Compound & Space group & Case & Method & Remark & Result \\
\hline
H-containing amorphous SiOCN (11 at.% H, simulated as Si40O40N18C10H14) & - & one H2O molecule, at one cell's bottleneck, in a ring of 9 Si, 2 C, 2 N and 5 O atoms, centred 2.24 Å from the nearest atom of the undisturbed glass, closest contact O to H 2.26 Å & PBE0-D3(BJ) on r²SCAN+rVV10 geometries & not checked against measurements; the glass is a bond-switching model; for the intact gas, which may also react with the glass & Ea for permeation (highest transition state on the easiest route through the glass vs. the free gas) 0.10 eV; activation energy for diffusion, from the most stable site to the top of the easiest path through the glass 0.84 eV \\
NiSrSi3 & #107 & r2SCAN lattice parameters and atomic positions & HSE06 + Boltzmann transport with a constant mean free path & the same calculation in r2SCAN missed its lab check & normal Hall coefficient at 295 K (low field along a, negative for n-type conduction) 0.350 ×10⁻¹⁰ m³/C; ordinary weak-field Hall coefficient at 295 K with the field along the c axis (negative for electron-like carriers) 1.94 ×10⁻¹⁰ m³/C; direction-averaged ordinary low-field Hall coefficient RH at 295 K (negative for electrons) 0.881 ×10⁻¹⁰ m³/C \\